crystal  case  functional  remark  result
OH-terminated m-HfO<sub>2</sub>(-111) (terminal OH: 2.3 nm⁻², bridging OH: 2.3 nm⁻²)  C atom (in C6H18N3Zr; bonded to 3 H and N; one of 6 alike) of reacted Zr(NMe2)4 (split into C6H18N3Zr (on Hf and O) and C2H7N (with H from the slab, with no bond to the surface)), at a coverage of 0.76/nm²  PBEsol ΔSCF on r2SCAN+rVV10 geometries  not checked against measurements; other products may be lower  C 1s core-level shift (CLS) vs. gas-phase Zr(NMe2)4 C bonded to 3 H and N, mean of 8 alike atoms -0.17 eV
SiO<sub>2</sub>(101) (α-cristobalite, single SiOH: 4.9 nm⁻²)  C atom (in C7H9O3Ru; bonded to H, 2 C and Ru; one of 2 alike) of the adsorbed product of the step O-Ru(EtCp)* + O3 → O-Ru(EtCpO3)* (earlier: Ru(EtCp)(dmpd) binds at O-H and loses dmpd as Hdmpd; dmpd = 2,4-dimethylpentadienyl), at a coverage of 0.61/nm²  HSE06 ΔSCF on r2SCAN+rVV10 geometries  not checked against measurements; the product may have lower forms  core-level C 1s binding-energy shift (relative to C bonded to H, 2 C and Ru in gaseous Ru(EtCp)(dmpd), C-C 1.43 Å, C-Ru 2.22 Å) 0.44 eV